1. Sc at the Mo Σ3 (112) symmetric tilt GB with [1-10] tilt axis (bcc), A = 0.73 nm² per solute: r2SCAN (remark: not checked against measurements) free-surface segregation energy from a substitutional site in bulk Mo (negative if bound) (solute at its most stable site on either fracture surface) -1.20 eV